Computed values

According to DFT (r2SCAN), Y3CuAu2Cd2In (space group Amm2) has a R(450 nm) of 49 %, a R(550 nm) of 55 %, a R(633 nm) of 60 % and a R(650 nm) of 59 %.